DFT results

| Crystal | Space group | Theory | Result |
|---|---|---|---|
| ordered Rb$_{0.25}$K$_{0.75}$Br | Pm$\bar{3}$m | PBEsol | shear modulus (Hill average) 7.75 GPa; Young's modulus (Hill average) 19.83 GPa; highest zone-centre vibration of the computed cell 112.8 cm⁻¹; energy of mixing from KBr and RbBr in the Fm-3m structure 5.665 meV/atom; Poisson's ratio (Hill average) 0.280; longitudinal speed of sound in a polycrystal 2.925 km/s |
| CaLa | P4/mmm | PBEsol | bulk modulus 24 GPa |